We ran RPBE//rev-vdW-DF2 on the reaction (CH3)3CNH2* → CH3C(CH2)(CH3)NH2* + H* on Ru(0001) precovered with 1.3 dmpd per nm² (1.59 nm² cell, dmpd: 2,4-dimethylpentadienyl) and found that its activation barrier from the adsorbed reactant is 0.96 eV.
When PdSi (space group Pnma) (MnP-type, b < a < c, (001)[010] shear, all other stress components relaxed) is calculated with DFT-r2SCAN (remark: the structure may change to another form before the highest stress; past the first instability in r2SCAN), the shortest Pd-Pd distance (among the unstrained crystal's neighbours, at the highest stress) is 2.78 Å, the longest Pd-Pd distance (among the unstrained crystal's neighbours, at the highest stress) is 3.56 Å, the shortest Si-Si distance (among the unstrained crystal's neighbours, at the highest stress) is 2.45 Å, the longest Si-Si distance (among the unstrained crystal's neighbours, at the highest stress) is 3.18 Å, the shortest Pd-Si distance (among the unstrained crystal's neighbours, at the highest stress) is 2.46 Å and the longest Pd-Si distance (among the unstrained crystal's neighbours, at the highest stress) is 2.73 Å.
We ran rev-vdW-DF2 on the elementary step HF* → F* + H* on the Al-terminated RuAl(100) surface bearing 14.9 pre-adsorbed F per nm² (1.07 nm² surface supercell) (remark: not checked against measurements; the surface itself rearranges; the layer rearranges into a higher form than its reference, and a lower one may exist) and found that its reaction energy (each species adsorbed separately) is -0.99 eV.
We ran RPBE//r2SCAN+rVV10 on the etch step F(g) → F (on the site's own Si), with the surface's Si-Si (the named bond) parted (the first reaction of F• near the Si-Si back bond of (*Si)2SiCl2; once the site has reacted with 1 Cl2) on Si(100)-(2×1):Cl with one Cl on each dimer atom (surface unit cell of 1.18 nm²) (remark: not checked against measurements; includes the strain of a crowded layer; its electronic state is in doubt) and found that its reaction energy (from the separated reactants to the product) is -4.03 eV.
When interstitial I in RhSi (space group Pnma) (I takes a site of Si and pushes that atom out, under 1 bar each of HI and H2, if no compound forms) is calculated with DFT-r2SCAN (remark: not checked against measurements; the lowest interstitial has a host atom off its site, which may take a high barrier to reach; the small cell strains the interstitial, raising its energy), the log10 of the solubility in I atoms per host atom (100 °C) is -87.7, the log10 of the solubility in I atoms per host atom (400 °C) is -51.0 and the log10 of the solubility in I atoms per host atom (800 °C) is -33.9.
When gaseous Sc(SiClF2)Cp2 is calculated with ωB97X-D3(BJ), the dipole moment is 4.08 D.
We ran BEEF-vdW on rescaled rev-vdW-DF2 geometries on Sc_Ta in TaSi<sub>2</sub>(10-12) (Si-terminated, site depth 0.8 Å) (remark: the same calculation in rev-vdW-DF2 missed its lab check on pure metals) and found that its substitution energy (Sc taken from solid Sc, Ta returned to solid Ta) is -0.30 eV and its segregation energy (from the like site 4.2 Å deep, negative if this site is favored) is -0.78 eV.
We ran r2SCAN on r2SCAN+rVV10 geometries on a Sb atom (in C5H14OSbSiTe; bonded to O and Te, and to O of the surface) of the adsorbed product of the step O-Sb(OEt)2* + Te(SiMe3)2 → O-Sb(OEt)(Te(SiMe3))* + SiMe3(OEt) (earlier: Sb(OEt)3 binds at O-H and loses OEt as EtOH) on (101)-oriented α-cristobalite SiO<sub>2</sub> with a single-silanol surface concentration of 4.9 × 10¹⁴ cm⁻² (adsorbed at a surface density of 0.61 × 10¹⁴ per cm²) (remark: the product may have lower forms) and found that its Bader charge of Sb (ground state) is 1.50 e.
When the surface step SiH<sub>3</sub>Cl* → SiH<sub>3</sub>* + Cl* on the Ni termination of δ-Ni<sub>2</sub>Si(100) (cell axes b < a < c) covered beforehand with 2.9 PF<sub>3</sub> per nm² (1.05 nm² surface supercell) is calculated with RPBE//rev-vdW-DF2 (remark: not checked against measurements; an adsorbed state may be short-lived; it may split as it lands; the layer rearranges into a higher form than its reference, and a lower one may exist), the reaction energy (each species adsorbed separately) is -0.09 eV.
When a Br interstitial defect in AlCo (space group Pm-3m) (energetically preferred site, Br with 4 Co and 2 Al neighbors, HBr as the Br source, H<sub>2</sub> released) is calculated with RPBE on rescaled r2SCAN geometries (remark: not checked against measurements; run without spin, though r2SCAN would give the crystal moments; the small cell strains the interstitial, raising its energy), the solution energy (without zero-point energy) is 9.95 eV and the solution energy (with zero-point energy from r2SCAN) is 9.97 eV.
We ran DFT-r2SCAN on the Y-H pair (Y<sub>Zr</sub>–H<sub>i</sub>) in ZrHfO<sub>4</sub> (space group Pc) (net magnetization 1 μB (q = -1), 0 μB (q = -2), metastable geometry for q = -1) (remark: one charge is never the lowest (negative U); such energies were too low in their lab check) and found that its vertical emission energy if radiative (electron capture at charge -1) is 0.44 eV and its vertical photoionization energy (electron release from charge -2) is 4.31 eV.
We ran rev-vdW-DF2 on the band of the antisymmetric N-H stretch of NH2 bonded to Si (2 modes per cell) at the reacting site after the step N-H* + HfCl4 → N-HfCl3* + HCl on (10-10) surface of β-Si<sub>3</sub>N<sub>4</sub> bearing 4.5 NH<sub>2</sub> and 4.5 NH per square nanometer (1.3 nm² supercell) (remark: such values missed their lab check in r2SCAN+rVV10; the product may have lower forms) and found that its harmonic wavenumber (intensity-weighted mean) is 3503 cm-1.
We ran PBEsol on HSE06 geometries on substitutional Cu on the Y site in bixbyite Y<sub>2</sub>O<sub>3</sub> (charge -1, spin 1/2, on the Y site with 6 O at a mean 2.28 Å, about C1 symmetry, nucleus: O with 1 Cu at 2.05 Å and 3 Y at 2.24 to 2.33 Å, 2.05 Å from the atom with the most spin) and found that its isotropic ¹⁷O hyperfine coupling a is -17.8 MHz, its axial ¹⁷O hyperfine coupling b (A∥ = a + 2b) is -10.5 MHz, its quadrupole coupling eQVzz/h of ¹⁷O is -3.62 MHz and its net spin on the atom (in its Voronoi cell) is 0.066 electrons.
When Mo diffusion by exchange with a vacancy in TaN (space group P-62m) (on the Ta sublattice, in a pair with one Ta vacancy) is calculated with PBEsol on r2SCAN geometries (remark: not checked against measurements; activation energies built on it missed their lab check), the migration barrier (within the (001) plane) is 4.42 eV, the upper bound on the migration barrier (in all three dimensions) is 5.30 eV and the top of the highest hop in which the guest moves (above the lowest guest-vacancy pair) is 3.90 eV.
When the Sc-H pair (Sc<sub>Mg</sub>–H<sub>i</sub>) in MgO (charge 0, atom: O with 5 Mg at 2.10 to 2.14 Å and 1 Sc at 2.19 Å, 2.2 Å from the defect) is calculated with DFT-r2SCAN, the Bader charge of O (ground state) is -1.62 e and the change in the Bader charge of O (from the perfect crystal) is 0.05 e.
When the product complex of the gas-phase abstraction Ru(acac)3 + OH → Ru(CH3C(O)CHC(CH2)O)(acac)2 + H2O (triplet; acac: acetylacetonate) is calculated with PW6B95-D3(BJ)//ωB97X-D3(BJ) (remark: not checked against measurements), the enthalpy at 298 K relative to the separated reactants is -137.6 kJ/mol.
We ran ωB97M-V//ωB97X-D3(BJ) on CuI + Al(CH<sub>3</sub>)<sub>2</sub>Cl → CuCl + Al(CH<sub>3</sub>)<sub>2</sub>I (gas-phase ligand exchange) (remark: not checked against measurements) and found that its reaction enthalpy at 298 K is 55.6 kJ/mol, its Gibbs energy of reaction at 100 °C and 1 bar is 55.5 kJ/mol, its Gibbs energy of reaction at 200 °C and 1 bar is 55.6 kJ/mol, its Gibbs energy of reaction at 300 °C and 1 bar is 55.7 kJ/mol and its Gibbs energy of reaction at 400 °C and 1 bar is 55.7 kJ/mol.
When an N atom (in C8H25HfN4; bonded to H, 2 C and Hf) of reacted Hf(NMe2)4 (turned into C8H26HfN4O (with H2O from the slab, on Ge and O)) on OH- and H-passivated Ge(100)-2×1 (one of each per dimer, OH lining one side of the row and H the other) (adsorbed at a surface density of 0.78 × 10¹⁴ per cm²) is calculated with r2SCAN ΔSCF on r2SCAN+rVV10 geometries (remark: not checked against measurements; other products may be lower), the core-level N 1s binding-energy shift (relative to N bonded to 2 C and Hf in gaseous Hf(NMe2)4) is 1.64 eV, the initial-state part of the N 1s shift (relative to N bonded to 2 C and Hf in gaseous Hf(NMe2)4) is 2.17 eV and the final-state (screening) part of the N 1s shift (relative to N bonded to 2 C and Hf in gaseous Hf(NMe2)4) is -0.53 eV.
When randomly placed Ti atoms on Rh sites in Rh (space group Fm-3m) (mean over directions with stationary atoms, 5.8 defects for every 100 sites of the host lattice) is calculated with LDA + Kubo-Greenwood on PBEsol geometries, the residual resistivity is 15.8 μΩ cm and the residual resistivity per defect concentration is 2.7 μΩ cm per % of sites.
We ran RPBE on rescaled rev-vdW-DF2 geometries on inward diffusion of F at the Si-terminated ZrSi2(021) surface (axes c < a < b, the most weakly bound atom of an adsorbed layer of 9.8 F atoms/nm² (6 per cell), with the others left on the surface, from its most stable site on the surface to that up to 2.58 Å deep) (remark: not checked against measurements; a whole plane shifted sideways, so it may depend on the slab's size; the saddle leads to a state with another adatom moved) and found that its overall barrier (without zero-point energy) is 3.98 eV.
We ran r2SCAN ΔSCF on the Ga-Ge pair (Ga<sub>Al</sub>–Ge<sub>Al</sub>) in corundum (Al<sub>2</sub>O<sub>3</sub>) (charge +1, atom: O with 2 Al at 1.87 to 1.89 Å, 1 Ge at 1.95 Å and 1 Ga at 2.10 Å, 2.0 Å from the defect) (remark: such values missed their lab check) and found that its core-level O 1s binding-energy shift (relative to the perfect crystal) is 0.59 eV, its initial-state part of the O 1s shift (relative to the perfect crystal) is 1.01 eV and its final-state (screening) part of the O 1s shift (relative to the perfect crystal) is -0.42 eV.
When N<sub>2</sub>O* → NO* + N* on EtCp-precovered Mo(110) (2.3 EtCp/nm²) (1.75 nm² surface supercell) is calculated with harmonic transition-state theory on r2SCAN+rVV10//rev-vdW-DF2 (remark: the same calculation in rev-vdW-DF2 missed its lab check on clean surfaces' barriers; an adsorbed state may be short-lived; it may split as it lands), the log10 of the forward rate constant in s⁻¹ (200 °C) is 7.0, the log10 of the forward rate constant in s⁻¹ (300 °C) is 8.1 and the log10 of the forward rate constant in s⁻¹ (400 °C) is 8.8.
When an In atom (bonded to 6 O at 2.08 to 2.34 Å) in In-Ga-O in the amorphous phase (In:Ga at. ratio 3:1) (sample 8, generated by quenching, no defect introduced) is calculated with LAK on r2SCAN geometries (remark: such values missed their lab check, which had only other elements; a learned potential made the glass), the quadrupole coupling C_Q of ¹¹⁵In is 159 MHz.
We ran BEEF-vdW on rev-vdW-DF2 geometries on an ordered monolayer of the phosphonic acid C10H6F17O3P (R-PO(OH)2 → RPO3* + H2, R = 1H,1H,2H,2H-perfluorodecyl) on clean tantalum (110) surface (1-molecule cell, 3.26 molecules/nm²) (remark: this kind of calculation missed its lab check; such changes were mostly too negative) and found that its change in work function on coating is -0.76 eV.
When randomly placed Al atoms on Si sites in NiSi2 (space group Fm-3m) (5.8 per 100 lattice sites, or 9% of the Si sites) is calculated with DFT-PBEsol, the shortest distance from Al to the nearest Al is 2.69 Å, the shortest distance from Al to the nearest Ni is 2.34 Å, the shortest distance from Al to the nearest Si is 2.65 Å, the shortest distance from Ni to the nearest Ni is 3.67 Å, the shortest distance from Ni to the nearest Si is 2.27 Å and the shortest distance from Si to the nearest Si is 2.64 Å.
When a heterobilayer with ZrS<sub>2</sub> on top of polar CuBiP<sub>2</sub>S<sub>6</sub> (√3 × √3 R30° on 1 × 1, polar layer strained to fit, switching from the away-from-ZrS<sub>2</sub> to the toward-ZrS<sub>2</sub> dipole state) is calculated with r2SCAN+rVV10 (remark: not checked against measurements), the change in energy is -1.63 meV/Å², the change in the electrostatic potential step (vacuum above minus below) is 0.641 V, the change in the valence band offset (ZrS2's edge minus the polar layer's) is -0.325 eV, the change in the conduction band offset (ZrS2's edge minus the polar layer's) is -0.384 eV and the change in the mean electrostatic potential at ZrS2's atoms relative to the polar layer's is 0.367 V.
We ran BEEF-vdW on rescaled rev-vdW-DF2 geometries on N absorbed interstitially just under the (100) surface of Cu (N coverage 5.1 atoms/nm² (3 per cell), most weakly bound atom at its most stable subsurface site within 2.15 Å of the surface, the rest staying adsorbed) (remark: the same calculation in rev-vdW-DF2 missed its lab check on pure metals; reference state: metastable, as a structure with two adatoms bonded lies lower) and found that its energy relative to N on the surface is 0.84 eV.
We ran DFT-HSE06 on H interstitial near the amorphous ZrO<sub>2</sub>/amorphous Al<sub>2</sub>O<sub>3</sub> interface (1.4 Å deep in the amorphous Al<sub>2</sub>O<sub>3</sub> measured from interface #2, number of bonds: 1 to O for charge +1 e, 1 to Zr for charge -1 e) (remark: one site in one model) and found that its net spin moment (charge state -1) is 0.00 μB, its length of the H atom's shortest bond, to Zr (charge state -1) is 1.870 Å and its intrinsic atomic orbital (IAO) charge of the H atom (charge state -1) is -0.26 e.
We ran G₀W₀@r2SCAN + r2SCAN relaxation energies on substitutional Rh on the In site in Al<sub>3</sub>InP<sub>4</sub> (space group P-43m) (ordered alloy) (remark: less sure for a partly filled d or f shell; the host's gap may be too narrow; not converged with the cell's size; not checked against measurements) and found that its transition level above valence band (+2/+1) is 0.33 eV.
We ran HISS on a Ga vacancy near the interface between HfO<sub>2</sub> and GaN(0001) (6.1 Å inside GaN from its Ga-polar (0001) interface with HfO<sub>2</sub> (interface 1), bonded to 4 N) (remark: one site in one model; the defect moves or rebonds away from this site; the same calculation in HSE06 missed its lab check) and found that its transition level above valence band of GaN (+3/0) is 1.34 eV.
When the Mn-vacancy pair (Mn<sub>Ga</sub>–V<sub>N</sub>) in GaN (net spin moment: 3 μB for charge +2, 4 μB for charge +1) is calculated with DFT-HSE06 (remark: such values missed their lab check), the relaxation energy (charge +2, from the geometry of charge +1) is 0.65 eV, the Huang Rhys factor (charge +2, from the geometry of charge +1) is 16, the effective phonon energy (charge +2, along the +2/+1 configuration coordinate) is 34 meV, the relaxation energy (charge +1, from the geometry of charge +2) is 0.76 eV, the Huang Rhys factor (charge +1, from the geometry of charge +2) is 19 and the effective phonon energy (charge +1, along the +2/+1 configuration coordinate) is 35 meV.
When gaseous H3PO4 (name: phosphoric acid) is calculated with binary-encounter-Bethe (BEB) theory on G0W0 levels//ωB97X-D3(BJ) (remark: this method missed its lab check), the peak total electron-impact ionization cross section is 9.81 Å².